DFT results

compound; space group; functional; formation energy [eV/atom]
rhombohedral lanthanum zinc manganese oxide La2ZnMnO6; R-3, rhombohedral; r2SCAN+U; -2.91
monoclinic Fe-Ni-Rh compound Fe2Ni3Rh4; C2/m, monoclinic; DFT-r2SCAN; -0.04
hexagonal calcium palladium platinum boride CaPdPt3B; P6/mmm, hexagonal; DFT-r2SCAN; -0.72
orthorhombic La-Co-Al compound La2Co2Al; Cmmm, orthorhombic; DFT-r2SCAN; -0.13